Calculated properties

1. orthorhombic Ba₃SnTeS₄ (Cmcm, No. 63): r2SCAN+rVV10 maximum phonon frequency 415 1/cm, highest long-wavelength LO phonon frequency ωLO 412 1/cm, average phonon frequency ⟨ω⟩ 139 1/cm, Debye temperature ΘD based on the mean phonon frequency ⟨ω⟩ 267 K, width of the widest forbidden frequency range between phonon bands 161 1/cm, vibrational zero-point energy 25.9 meV/atom